DFT results

Ba9Ca3Mo4N16 (space group P21) by DFT (r2SCAN) → electron density of states mass 1.1 m_e, effective density of conduction states at 300 K 2.9e+19 per cm³, distance to the next conduction band 0.16 eV, hole mass 9.7 m_e, hole density of states mass 7.0 m_e, effective density of valence states at 300 K 4.6e+20 per cm³
rhombohedral Cs3Sm3PuS8 (space group R-3m, rhombohedral) by r2SCAN+rVV10 → electron density of states mass 6.5 m_e, effective density of conduction states at 300 K 4.1e+20 per cm³, distance to the next conduction band of its spin 0.09 eV, distance to the conduction bottom of the other spin 1.14 eV, hole mass 1.8 m_e, hole density of states mass 1.9 m_e
trigonal AlCrWO6 (space group P-31c, trigonal) by r2SCAN+U → electron density of states mass 3.5 m_e, effective density of conduction states at 300 K 1.7e+20 per cm³, distance to the next conduction band of its spin 0.00 eV, hole mass 7.6 m_e, hole density of states mass 15 m_e, effective density of valence states at 300 K 1.4e+21 per cm³
tetragonal ordered Hg0.5Cd0.5Te (space group P-4m2, tetragonal) by r2SCAN+rVV10 → electron density of states mass 0.033 m_e, effective density of conduction states at 300 K 1.5e+17 per cm³, distance to the next conduction band 2.16 eV, hole mass 0.53 m_e, hole density of states mass 1.4 m_e, effective density of valence states at 300 K 3.9e+19 per cm³
CaTi2O4 (space group Pnma) by r2SCAN+U → electron density of states mass 5.2 m_e, effective density of conduction states at 300 K 3e+20 per cm³, distance to the next conduction band of its spin 0.00 eV, hole mass 6.7 m_e, hole density of states mass 11 m_e, effective density of valence states at 300 K 9.2e+20 per cm³
orthorhombic Rb3AlBi2 (space group Ibam, orthorhombic) by r2SCAN+rVV10 → electron density of states mass 0.11 m_e, effective density of conduction states at 300 K 8.7e+17 per cm³, distance to the next conduction band 1.14 eV, hole mass 1.0 m_e, hole density of states mass 2.0 m_e, effective density of valence states at 300 K 7e+19 per cm³
Pb2NiWO6 (space group Fm-3m) by r2SCAN+U → electron density of states mass 5.9 m_e, effective density of conduction states at 300 K 3.6e+20 per cm³, distance to the next conduction band of its spin 0.00 eV, hole mass 1.0 m_e, hole density of states mass 2.8 m_e, effective density of valence states at 300 K 1.1e+20 per cm³
orthorhombic Fr2Ga2As2O7 (space group Imm2, orthorhombic) by DFT (r2SCAN) → electron density of states mass 1.6 m_e, effective density of conduction states at 300 K 4.9e+19 per cm³, distance to the next conduction band 0.73 eV, hole mass 4.3 m_e, hole density of states mass 12 m_e, effective density of valence states at 300 K 1e+21 per cm³
monoclinic PSe (space group P2_1/c, monoclinic) by r2SCAN+rVV10 → electron density of states mass 3.0 m_e, effective density of conduction states at 300 K 1.3e+20 per cm³, distance to the next conduction band 0.00 eV, hole mass 3.9 m_e, hole density of states mass 8.8 m_e, effective density of valence states at 300 K 6.5e+20 per cm³
monoclinic CH7N9 (space group P2_1/c, monoclinic) by r2SCAN+rVV10 → electron density of states mass 10 m_e, effective density of conduction states at 300 K 8.5e+20 per cm³, distance to the next conduction band 0.00 eV, hole mass 16 m_e, hole density of states mass 14 m_e, effective density of valence states at 300 K 1.4e+21 per cm³
monoclinic Sr2UNpO6 (space group P2_1/c, monoclinic) by r2SCAN+U → electron density of states mass 1.7 m_e, effective density of conduction states at 300 K 5.7e+19 per cm³, distance to the next conduction band of its spin 0.02 eV, distance to the conduction bottom of the other spin 0.41 eV, hole mass 6.1 m_e, hole density of states mass 3.1 m_e
monoclinic Ba3O2Br2 (space group C2/m, monoclinic) by r2SCAN+rVV10 → electron density of states mass 1.3 m_e, effective density of conduction states at 300 K 3.7e+19 per cm³, distance to the next conduction band 0.51 eV, hole mass 5.1 m_e, hole density of states mass 13 m_e, effective density of valence states at 300 K 1.2e+21 per cm³
monoclinic Y3Fe4CmO12 (space group Pm, monoclinic) by r2SCAN+U → electron density of states mass 4.3 m_e, effective density of conduction states at 300 K 2.2e+20 per cm³, distance to the next conduction band of its spin 0.01 eV, distance to the conduction bottom of the other spin 0.00 eV, hole mass 6.7 m_e, hole density of states mass 4.9 m_e
Rb3GaF6 (space group P21/c) by DFT (r2SCAN) → electron density of states mass 0.50 m_e, effective density of conduction states at 300 K 8.9e+18 per cm³, distance to the next conduction band 1.73 eV, hole density of states mass 29 m_e, effective density of valence states at 300 K 3.9e+21 per cm³, distance to the next valence band 0.00 eV
triclinic FeV(P2O7)2 (space group P1, triclinic) by r2SCAN+U → electron density of states mass 8.7 m_e, effective density of conduction states at 300 K 6.5e+20 per cm³, distance to the next conduction band of its spin 0.09 eV, hole mass 4.7 m_e, hole density of states mass 6.5 m_e, effective density of valence states at 300 K 4.1e+20 per cm³
Na2ScInBr6 (space group R3) by r2SCAN+rVV10 → electron density of states mass 7.5 m_e, effective density of conduction states at 300 K 5.1e+20 per cm³, distance to the next conduction band 0.02 eV, hole mass 3.1 m_e, hole density of states mass 3.8 m_e, effective density of valence states at 300 K 1.9e+20 per cm³